DFT results

r2SCAN gives YbGa2Al2 (I4/mmm) a formation enthalpy of -0.44 eV/atom.
PBEsol gives the (010) surface of Ba2Pt2In (C2/c) (9.3 Å film) a N(E) within ~0.2 eV of EF of 0.514 states/eV per atom.
r2SCAN gives Si at the Sb position in BaCdSbF (P4/nmm, tetragonal) (12.5% Si-doped) a lattice parameter a of 4.574 Å, a lattice constant c of 9.855 Å, a mean dopant-site bond length (CN = 4) of 2.736 Å and a volume change per atom of -1.185 %.
HSE06 gives Pb substituting for K in K2AuMnBr6 (P-1) (1 in 6) a substitutional energy of 1.25 eV.
LDA gives Mg2Cd4Hg2AsTe7 (P1, triclinic) (two solute atoms near each other) a calculated largest energy gap near the Fermi level of 0.499 eV and a calculated highest occupied to lowest unoccupied eigenvalue gap of 0.000 eV.
r2SCAN gives La3Ru2Zn9 (C2/m) a lattice parameter a of 13.11 Å, a lattice parameter b of 9.634 Å and a lattice constant c of 4.433 Å.
PBEsol predicts that the (11-20) surface of Pt2AgCu4 (R3m) (4.0 Å film) has a work function of 4.83 eV.
r2SCAN+SOC gives Nb at the Sc position in ScZrRuIr (F-43m, cubic) (1 out of 8) a N(E) within ~0.4 eV of EF of 0.548 states/eV per atom.